Simulation summary

* interstitial N at the (131) twin boundary in C54 TiSi2, one solute atom per 0.73 nm², with a the shortest axis and c the longest: PBEsol (remark: not checked against measurements) segregation energy for the energetically preferred site, interstitial solute in bulk TiSi₂ as reference (negative = stable segregation) -1.08 eV